Simulation summary

Formula  Case  Functional  Remark  Result
a free-standing (100) film of 5 cation layers cut from monoclinic (P21/c) Hf0.5Zr0.5O2  Hf and Zr in alternate planes, bare  r2SCAN+rVV10  not checked against measurements; the k-mesh can miss a band edge  electron affinity χ referenced to the bulk CBM on the side with the higher vacuum level 3.57 eV; bulk-referenced electron affinity (lower-vacuum-level side) 3.34 eV
unsupported 8-cation-layer HfO2 (011) slab cleaved from the monoclinic P21/c phase  bare  one-shot HSE06 on r2SCAN+rVV10 orbitals and geometries  not checked against measurements; the k-mesh can miss a band edge  electron affinity (EA) based on the bulk conduction band edge, averaged over the top and bottom surfaces 1.35 eV
a free-standing (101) film of 8 cation layers cut from polar orthorhombic (Pca21) ZrO2  polar axis c, with 2 × (F⁻ added on the positive face and O replaced by F on the negative face) per 37 Å² cell  one-shot HSE06 on r2SCAN+rVV10 orbitals and geometries  not checked against measurements; the k-mesh can miss a band edge  bulk-referenced electron affinity (positive polarization face) 2.81 eV; electron affinity from the bulk CBM at the negative polar surface 1.04 eV
a free-standing (10-10) film of 6 cation layers cut from wurtzite (P63mc) AlN  at +2% biaxial strain, bare  HSE06 on r2SCAN+rVV10 geometries  not checked against measurements; the k-mesh can miss a band edge  electron affinity (EA) based on the bulk conduction band edge, averaged over the top and bottom surfaces 1.43 eV
(11-20) slab in vacuum with 5 cation layers cleaved from bulk wurtzite GaN (space group P6_3mc)  bare  one-shot HSE06 on r2SCAN+rVV10 orbitals and geometries  not checked against measurements; the k-mesh can miss a band edge  electron affinity (EA) based on the bulk conduction band edge, averaged over the top and bottom surfaces 3.59 eV
free-standing (0001) film of 2 cation layers cut from hexagonal (P-3m1) La2O3  indexed on a 3.9 × 3.9 × 6.1 Å cell, bare  r2SCAN+rVV10  not checked against measurements; the k-mesh can miss a band edge  electron affinity (EA) based on the bulk conduction band edge, averaged over the top and bottom surfaces 1.77 eV
free-standing α-Al2O3(0001) slab (corundum, R-3c) with 8 cation layers  indexed on a 4.8 × 4.8 × 13.0 Å cell, with 1 NH3 taken up on each face per 20 Å² cell  r2SCAN+rVV10  not checked against measurements; sensitive to the arrangement of H; the k-mesh can miss a band edge  electron affinity (EA) based on the bulk conduction band edge, averaged over the top and bottom surfaces -4.34 eV
isolated slab of 8 cation layers cleaved from bulk rutile SnO2 (P42/mnm) along the (001) plane  bare  one-shot HSE06 on r2SCAN+rVV10 orbitals and geometries  not checked against measurements; a one-shot gap may be too wide; the k-mesh can miss a band edge  electron affinity (EA) based on the bulk conduction band edge, averaged over the top and bottom surfaces 4.69 eV
substrate-free ultrathin film of anatase-type TiO2 (parent space group I41/amd, (001) orientation, 8 cation layers)  bare  HSE06 on r2SCAN+rVV10 geometries  not checked against measurements; the k-mesh can miss a band edge  electron affinity (EA) based on the bulk conduction band edge, averaged over the top and bottom surfaces 4.26 eV